First-principles data

PBEsol predicts that polar o-HfO2 co-doped on the cation sublattice with Al (12.5%) and Nb (12.5%) (stress-free, one quasi-random Hf24Al4Nb4O64 cell, uniform polarization reversal through the tetragonal structure) (remark: not checked against measurements; the tetragonal structure is distorted) has an energy barrier to polarisation reversal, ΔEb of 27.7 meV per formula unit, a ΔE between final and initial polarization states, E_final − E_initial, with dopants kept on their original sites of -8.5 meV per formula unit and a Ps = ΔP/2 along the c axis of 37.7 μC/cm2.

r2SCAN+rVV10 gives wurtzite ZnO with Mg on 50% of the cation sites, with the dopants confined to every second basal plane (stress-free, Zn24Mg24O48 cell, uniform polarization reversal through the layered hexagonal structure) (remark: not checked against measurements) an energy barrier to polarisation reversal, ΔEb of 33.2 meV per formula unit and a ΔE between final and initial polarization states, E_final − E_initial, with dopants kept on their original sites of 0.0 meV per formula unit.

PBEsol gives wurtzite ZnO with Be on 25% of the cation sites (stress-free, one quasi-random Zn36Be12O48 cell, uniform polarization reversal through the layered hexagonal structure) (remark: not checked against measurements) an energy barrier to polarisation reversal, ΔEb of 184.0 meV per formula unit, a ΔE between final and initial polarization states, E_final − E_initial, with dopants kept on their original sites of -2.7 meV per formula unit and a Ps = ΔP/2 along the c axis of 92.8 μC/cm2.

LDA predicts that w-ZnO with 2.08% Ti and 2.08% compensating vacancies on the cation sublattice (stress-free, one quasi-random Zn46TiO48 cell, lowest unconstrained path found for polarization reversal in 48 formula units) (remark: not checked against measurements) has an energy barrier to polarisation reversal, ΔEb of 57.4 meV per formula unit.

HSE06 on r2SCAN+rVV10 geometries predicts that Sc-doped wurtzite GaN with Sc on 41.7% of cation sites (stress-free, one quasi-random Ga28Sc20N48 cell, lowest unconstrained path found for polarization reversal in 48 formula units) (remark: not checked against measurements) has an energy barrier to polarisation reversal, ΔEb of 71.9 meV per formula unit.

PBEsol gives polar orthorhombic (Pca21) Hf0.5Zr0.5O2 with Gd on 6.25% of the cation sites and compensating vacancies on 1.56% of the O sites ((111) film at -2% biaxial strain, one quasi-random Hf15Zr15Gd2O63 cell, uniform polarization reversal with oxygen crossing the cation planes, through Pbcm) (remark: not checked against measurements) an energy barrier to polarisation reversal, ΔEb of 132.3 meV per formula unit, a ΔE between final and initial polarization states, E_final − E_initial, with dopants kept on their original sites of 9.6 meV per formula unit and a Ps = ΔP/2 along the c axis of 65.0 μC/cm2.

r2SCAN gives wurtzite AlN with 12.5% Zn and 4.17% Mo on the cation sublattice (stress-free, one quasi-random Al40Zn6Mo2N48 cell, uniform polarization reversal through the layered hexagonal structure) (remark: not checked against measurements; a structure has almost no gap, so the k-mesh may be too coarse) an energy barrier to polarisation reversal, ΔEb of 198.8 meV per formula unit and a ΔE between final and initial polarization states, E_final − E_initial, with dopants kept on their original sites of 4.8 meV per formula unit.

r2SCAN+rVV10 gives polar orthorhombic (Pca21) HfO2 with Ba on 3.12% of the cation sites and compensating vacancies on 1.56% of the O sites ((001) film at -2% biaxial strain, one quasi-random Hf31BaO63 cell, lowest unconstrained path found for polarization reversal in 32 formula units) (remark: not checked against measurements; the path passes a structure below both polar states) an energy barrier to polarisation reversal, ΔEb of 30.6 meV per formula unit.

r2SCAN+rVV10 predicts that Pca2₁ Hf0.5Zr0.5O2 with 12.5% In on cation sites, compensated by vacancies on 3.12% of O sites (stress-free, one quasi-random Hf14Zr14In4O62 cell, uniform polarization reversal through the tetragonal structure) (remark: not checked against measurements; the tetragonal structure is distorted) has an energy barrier to polarisation reversal, ΔEb of 30.1 meV per formula unit, a ΔE between final and initial polarization states, E_final − E_initial, with dopants kept on their original sites of 9.1 meV per formula unit and a Ps = ΔP/2 along the c axis of 42.4 μC/cm2.

LDA predicts that Pca2₁ ZrO2 with 18.8% Sb on cation sites, compensated by vacancies on 4.69% of O sites (stress-free, one quasi-random Zr26Sb6O61 cell, lowest unconstrained path found for polarization reversal in 32 formula units) (remark: not checked against measurements) has an energy barrier to polarisation reversal, ΔEb of 66.0 meV per formula unit.

r2SCAN gives polar orthorhombic (Pca21) HfO2 with uncompensated vacancies on 3.12% of the O sites ((111) film at -2% biaxial strain, Hf32O62 cell, lowest unconstrained path found for polarization reversal in 32 formula units) (remark: not checked against measurements; a path that begins at a vacancy wasn't tried) an energy barrier to polarisation reversal, ΔEb of 29.2 meV per formula unit.

PBEsol gives Pca2₁ Hf0.5Zr0.5O2 with 6.25% La on cation sites, compensated by vacancies on 1.56% of O sites ((111) film at +3% biaxial strain, one quasi-random Hf15Zr15La2O63 cell, lowest unconstrained path found for polarization reversal in 32 formula units) (remark: not checked against measurements) an energy barrier to polarisation reversal, ΔEb of 27.1 meV per formula unit.

r2SCAN+rVV10 predicts that Pca2₁ ZrO2 with 6.25% Ni on cation sites, compensated by vacancies on 3.12% of O sites (stress-free, one quasi-random Zr30Ni2O62 cell, lowest unconstrained path found for polarization reversal in 32 formula units) (remark: not checked against measurements) has an energy barrier to polarisation reversal, ΔEb of 17.2 meV per formula unit.

r2SCAN+rVV10 predicts that Gd-doped wurtzite AlN with Gd on 41.7% of cation sites (stress-free, one quasi-random Al28Gd20N48 cell, uniform polarization reversal through the layered hexagonal structure) (remark: not checked against measurements) has an energy barrier to polarisation reversal, ΔEb of 199.5 meV per formula unit and a ΔE between final and initial polarization states, E_final − E_initial, with dopants kept on their original sites of -8.6 meV per formula unit.

r2SCAN+rVV10 predicts that polar o-HfO2 co-doped on the cation sublattice with La (6.25%) and W (3.12%) (stress-free, one quasi-random Hf29La2WO64 cell, uniform polarization reversal through the tetragonal structure) (remark: not checked against measurements) has an energy barrier to polarisation reversal, ΔEb of 54.2 meV per formula unit, a ΔE between final and initial polarization states, E_final − E_initial, with dopants kept on their original sites of -10.5 meV per formula unit and a Ps = ΔP/2 along the c axis of 51.6 μC/cm2.

r2SCAN+rVV10 predicts that HfO2:Te (Pca2₁, Te on 12.5% of cation sites) (stress-free, one quasi-random Hf28Te4O64 cell, uniform polarization reversal through the tetragonal structure) (remark: not checked against measurements; the tetragonal structure is distorted) has an energy barrier to polarisation reversal, ΔEb of 116.6 meV per formula unit, a ΔE between final and initial polarization states, E_final − E_initial, with dopants kept on their original sites of 1.1 meV per formula unit and a Ps = ΔP/2 along the c axis of 43.6 μC/cm2.

PBEsol gives polar orthorhombic HfO2 containing Ce on 6.25% of the cation sites in a planar arrangement, adjacent cation planes normal to the b axis being filled in turn (stress-free, Hf30Ce2O64 cell, uniform polarization reversal with oxygen crossing the cation planes, through Pbcm) (remark: not checked against measurements) an energy barrier to polarisation reversal, ΔEb of 171.2 meV per formula unit, a ΔE between final and initial polarization states, E_final − E_initial, with dopants kept on their original sites of -0.1 meV per formula unit and a Ps = ΔP/2 along the c axis of 69.0 μC/cm2.

LDA gives wurtzite-phase GaN in which 2.08% vacancies on the cation sublattice are compensated by 2.08% vacancies on the nitrogen sublattice (stress-free, Ga47N47 cell, lowest unconstrained path found for polarization reversal in 48 formula units) (remark: not checked against measurements) an energy barrier to polarisation reversal, ΔEb of 104.4 meV per formula unit.

HSE06 on r2SCAN+rVV10 geometries predicts that Pca2₁ ZrO2 with 3.12% Mg on cation sites, compensated by vacancies on 1.56% of O sites ((001) film at -2% biaxial strain, one quasi-random Zr31MgO63 cell, uniform polarization reversal with the polar and spacer layers swapping roles) (remark: not checked against measurements) has an energy barrier to polarisation reversal, ΔEb of 44.2 meV per formula unit.

LDA gives polar orthorhombic (Pca21) Hf0.5Zr0.5O2 with Sc on 6.25% of the cation sites and compensating vacancies on 1.56% of the O sites ((001) film at -2% biaxial strain, one quasi-random Hf15Zr15Sc2O63 cell, uniform polarization reversal with the polar and spacer layers swapping roles) (remark: not checked against measurements) an energy barrier to polarisation reversal, ΔEb of 49.0 meV per formula unit, a ΔE between final and initial polarization states, E_final − E_initial, with dopants kept on their original sites of 19.6 meV per formula unit and a Ps = ΔP/2 along the c axis of 57.1 μC/cm2.

LDA predicts that wurtzite AlN with 12.5% Mg and 4.17% Mo on the cation sublattice (stress-free, one quasi-random Al40Mg6Mo2N48 cell, lowest unconstrained path found for polarization reversal in 48 formula units) (remark: not checked against measurements) has an energy barrier to polarisation reversal, ΔEb of 74.9 meV per formula unit.

LDA gives polar o-phase (Pca21) Hf0.5Zr0.5O2 containing uncompensated O vacancies at a site concentration of 1.56% ((001) film at -2% biaxial strain, one quasi-random Hf16Zr16O63 cell, uniform polarization reversal through the tetragonal structure) (remark: not checked against measurements) an energy barrier to polarisation reversal, ΔEb of 54.6 meV per formula unit, a ΔE between final and initial polarization states, E_final − E_initial, with dopants kept on their original sites of -0.2 meV per formula unit and a Ps = ΔP/2 along the c axis of 62.8 μC/cm2.

r2SCAN+rVV10 predicts that Pca2₁ HfO2 with 3.12% Sr on cation sites, compensated by vacancies on 1.56% of O sites ((111) film at -1% biaxial strain, one quasi-random Hf31SrO63 cell, uniform polarization reversal with the polar and spacer layers swapping roles) (remark: not checked against measurements) has an energy barrier to polarisation reversal, ΔEb of 77.5 meV per formula unit, a ΔE between final and initial polarization states, E_final − E_initial, with dopants kept on their original sites of 28.3 meV per formula unit, a Ps = ΔP/2 along the c axis of 51.5 μC/cm2 and a projection of the spontaneous electric polarisation onto the film normal of 30.3 μC/cm2.

r2SCAN+rVV10 gives Al-doped ferroelectric HfO2 (Pca21, 12.5% cation substitution, 3.12% of O sites vacant for charge compensation) with dopants filling adjacent (001) cation planes one after another (stress-free, Hf28Al4O62 cell, lowest unconstrained path found for polarization reversal in 32 formula units) (remark: not checked against measurements) an energy barrier to polarisation reversal, ΔEb of 37.6 meV per formula unit.

r2SCAN gives polar orthorhombic (Pca21) Hf0.5Zr0.5O2 with Gd on 6.25% of the cation sites, Ge on 3.12% of the cation sites and compensating vacancies on 1.56% of the O sites (stress-free, one quasi-random Zr15Hf14Gd2GeO63 cell, uniform polarization reversal with the polar and spacer layers swapping roles) (remark: not checked against measurements) an energy barrier to polarisation reversal, ΔEb of 36.4 meV per formula unit, a ΔE between final and initial polarization states, E_final − E_initial, with dopants kept on their original sites of 22.4 meV per formula unit and a Ps = ΔP/2 along the c axis of 44.0 μC/cm2.

r2SCAN predicts that Pca2₁ Hf0.5Zr0.5O2 with 6.25% Ga on cation sites, compensated by vacancies on 1.56% of O sites ((001) film at -1% biaxial strain, one quasi-random Hf15Zr15Ga2O63 cell, uniform polarization reversal with oxygen crossing the cation planes, through Pbcm) (remark: not checked against measurements) has an energy barrier to polarisation reversal, ΔEb of 147.1 meV per formula unit, a ΔE between final and initial polarization states, E_final − E_initial, with dopants kept on their original sites of 8.1 meV per formula unit and a Ps = ΔP/2 along the c axis of 71.3 μC/cm2.

r2SCAN gives polar o-ZrO2 co-doped on the cation sublattice with In (3.12%) and Nb (3.12%) (stress-free, one quasi-random Zr30InNbO64 cell, uniform polarization reversal through the tetragonal structure) (remark: not checked against measurements) an energy barrier to polarisation reversal, ΔEb of 37.3 meV per formula unit, a ΔE between final and initial polarization states, E_final − E_initial, with dopants kept on their original sites of -0.8 meV per formula unit and a Ps = ΔP/2 along the c axis of 51.3 μC/cm2.

HSE06 on r2SCAN+rVV10 geometries predicts that wurtzite AlN with O on 6.25% of the anion sites and compensating vacancies on 2.08% of the cation sites (stress-free, Al47N45O3 cell, lowest unconstrained path found for polarization reversal in 48 formula units) (remark: not checked against measurements) has an energy barrier to polarisation reversal, ΔEb of 80.1 meV per formula unit.

r2SCAN+rVV10 gives polar orthorhombic (Pca21) Hf0.5Zr0.5O2 with Al on 6.25% of the cation sites and compensating vacancies on 1.56% of the O sites ((001) film at +2% biaxial strain, one quasi-random Hf15Zr15Al2O63 cell, uniform polarization reversal through the tetragonal structure) (remark: not checked against measurements; the path passes a structure below both polar states; the tetragonal structure is distorted) an energy barrier to polarisation reversal, ΔEb of 32.3 meV per formula unit.

HSE06 on r2SCAN+rVV10 geometries predicts that In-doped wurtzite GaN with In on 33.3% of cation sites ((0001) film at +3% biaxial strain, one quasi-random Ga32In16N48 cell, uniform polarization reversal through the layered hexagonal structure) (remark: not checked against measurements) has an energy barrier to polarisation reversal, ΔEb of 391.0 meV per formula unit.

LDA gives polar orthorhombic (Pca21) Hf0.25Zr0.75O2 (stress-free, one quasi-random Zr24Hf8O64 cell, lowest unconstrained path found for polarization reversal in 32 formula units) (remark: not checked against measurements; its saddle is one of uniform reversal) an energy barrier to polarisation reversal, ΔEb of 45.7 meV per formula unit.

HSE06 on r2SCAN+rVV10 geometries predicts that polar orthorhombic (Pca21) Hf0.5Zr0.5O2 with La on 12.5% of the cation sites, Ge on 6.25% of the cation sites and compensating vacancies on 3.12% of the O sites (stress-free, one quasi-random Hf13Zr13La4Ge2O62 cell, uniform polarization reversal with oxygen crossing the cation planes, through Pbcm) (remark: not checked against measurements; includes an atom's hop to another site) has an energy barrier to polarisation reversal, ΔEb of 209.8 meV per formula unit.